DFT results

Compound; Space group; Functional; Incompressibility [GPa]
ordered Al₀.₇₅In₀.₂₅PS₃Se; P1, No. 1; SevenNet-0+D3(BJ) (machine-learned potential); 26
La₃CuTiS₇; P6₃, No. 173; SevenNet-0 (machine-learned potential); 52